Calculated properties

Compound; Functional; Remark; E_diss at 0 K [eV]
CHFI₂⁻(g) → CHFI(g) + I⁻(g); ωB97M-V//ωB97X-D3(BJ); not checked against measurements; 0.32
FeF₂(CO)⁻(g) → FeF(CO)(g) + F⁻(g); ωB97M-V//ωB97X-D3(BJ); "not checked against measurements; spin-contaminated"; 3.16